crystal  space group  case  theory  surface energy σ [J m⁻²]
AlBNP  P3m1  (11-20) surface, 7.9 Å film  DFT (PBE)  1.23